Calculated properties

compound; space group; theory; result
LiZn2ScO4; I-42m, tetragonal; HSE06; calculated bandgap energy 4.35 eV
RuZrNbN2; R3m, rhombohedral; PET-OMat-S (machine-learned potential); V/N 12.6 A^3/atom